Calculated properties

| Formula | Symmetry | Case | Functional | Result |
|---|---|---|---|---|
| As4Te3 | R-3m | (0001) biaxial strain, ε = +0.8% | HSE06 | calculated bandgap energy 0.00 eV |
| LiLuPdGe | F-43m | - | PBEsol | mass per unit volume 9.297 g/cm³; mean nearest-neighbour distance 2.756 Å; cell length a 6.365 Å; ⟨dNN⟩ (Pd site, 8-fold coordination) 2.756 Å |
| Ga3Al2P4As | R3m | (0001) biaxial strain, ε = +0.5% | r2SCAN | conduction-band effective mass 0.36 mₑ |
| CaSnCl4 | C2/m | - | DD-RSH-CAM | calculated bandgap energy 4.88 eV |